First-principles data

Crystal  Symmetry  System  Theory  Remark  Trap level Et − Ev (-2/-3) [eV]  Trap depth Ec − Et (-2/-3) [eV]
monoclinic hafnia  P21/c  H–Ti defect pair (H_i–Ti_Hf), N↑ − N↓ equivalent to 1 μB at q = -2 and 2 μB at q = -3  HISS  the pair isn't bound at some charges; this method missed its lab check  6.06  0.52
tetragonal STO  I4/mcm  Ti-site Ag (Ag_Ti), N↑ − N↓ equivalent to 1 μB at q = -2 and 0 μB at q = -3  DD-r2SCAN  depends on the cell's size; may include a distortion of the host itself  2.44  1.31